Ga$_{2}$AlB$_{2}$P$_{5}$ (Cm, monoclinic) / PBEsol / volume: 16.4 Å³/atom